{"formula": "Sr₀.₂Ti₀.₂O₀.₆ glass", "case": "C interstitial defect (Cᵢ), site-averaged", "xc": "HSE06", "remark": "this method missed its lab check; a learned potential made the glass; only 3 of 6 sites gave a value", "vertical level below conduction band (charge +1 to 0) [eV]": 0.24}